{"compound": "hydroxylated α-Al₂O₃(0001) (15.3 bridging OH/nm²)", "system": "band of the O-H stretch of hydrogen-bonded OH bonded to two Al and Ti (the lower in wavenumber of 2 such; one mode per cell) at the reacting site after the step O-SiMe3* + TiCl4 → O-TiCl3* + SiMe3Cl (earlier: SiMe3(NMe2) binds at O-H and loses NMe2 as HNMe2), cell covering 1.4 square nanometres", "method": "r²SCAN+rVV10", "remark": "such values missed their lab check in r2SCAN+rVV10; the product may have lower forms; rough for a hydrogen-bonded group", "anharmonic wavenumber (Morse estimate) [cm-1]": 3204}
{"compound": "hydroxylated monoclinic ZrO₂(001) slab carrying 7.5 bridging OH groups per square nanometer", "system": "band of the O-H stretch of hydrogen-bonded OH bonded to two Zr (the higher in wavenumber of 2 such; one mode per cell) at the reacting site after the step O-H* + MoO2Cl2 → O-MoO2Cl* + HCl, cell covering 1.1 square nanometres", "method": "r²SCAN+rVV10", "remark": "such values missed their lab check in r2SCAN+rVV10; the product may have lower forms; rough for a hydrogen-bonded group", "anharmonic wavenumber (Morse estimate) [cm-1]": 3206}
{"compound": "(110) face of zinc-blende ZnS covered with one H₂S per outermost zinc atom, with one in three molecules dissociated into SH and H", "system": "band of the less bonded S-H stretch of hydrogen-bonded SH2 bonded to Zn (one mode per cell) at the reacting site before the step S-H* + SiMe3(NMe2) → S-SiMe3* + HNMe2, cell covering 1.2 square nanometres", "method": "r²SCAN+rVV10", "remark": "rough for a hydrogen-bonded group", "anharmonic wavenumber (Morse estimate) [cm-1]": 2306}
{"compound": "NH₂/NH-terminated β-Si₃N₄(0001) (6.0 NH₂ nm⁻², 6.0 NH nm⁻²)", "system": "band of the N-H stretch of weakly hydrogen-bonded NH bonded to two Si (one mode per cell) at the reacting site after the step N-H* + SiCl4 → N-SiCl3* + HCl, cell covering 1.5 square nanometres", "method": "r²SCAN+rVV10", "remark": "such values missed their lab check in r2SCAN+rVV10; the product may have lower forms; rough for a hydrogen-bonded group", "anharmonic wavenumber (Morse estimate) [cm-1]": 3318}
{"compound": "amorphous SiO2 with 4.1 OH per nm²", "system": "band of the O-H stretch of hydrogen-bonded OH bonded to Si (the higher in wavenumber of 2 such; one mode per cell) at the reacting site before the step O-H* + SiMe3(NEt2) → O-SiMe2(NEt2)* + CH4, 1.5 nm² cell", "method": "r²SCAN+rVV10", "remark": "such values missed their lab check in r2SCAN+rVV10; one small patch, and a learned potential made the glass; rough for a hydrogen-bonded group", "anharmonic wavenumber (Morse estimate) [cm-1]": 3388}